{"compound": "TiMo2Mn", "space_group": "#216", "method": "PET-OMat-S (machine-learned potential)", "polycrystalline shear modulus in the Voigt-Reuss-Hill approximation [GPa]": 76.63, "Young's modulus (Voigt–Reuss–Hill average) [GPa]": 204.8, "stiffness matrix element C11 [GPa]": 356.6, "stiffness matrix element C12 [GPa]": 134.5, "stiffness matrix element C44 [GPa]": 59.55, "ν (Hill average)": 0.336}
{"compound": "Ta2MnSe4", "space_group": "#12", "system": "spiral order, spins rotating in 120° steps", "method": "DFT-LDA", "maximum site-projected spin moment [μB]": 3.789, "energy relative to the ferromagnetically initialized state [meV per Mn atom]": -56.30}
{"compound": "C8H4N2Se2", "space_group": "#14", "method": "r2SCAN+D3(BJ)-ATM", "volume [Å3/atom]": 12.4}
{"compound": "Zn2HgSe3", "space_group": "#1", "system": "in the Zn2HgS3 lattice", "method": "r2SCAN meta-GGA", "remark": "doubtful", "directionally averaged hole effective mass (harmonic mean) [m0]": 0.669}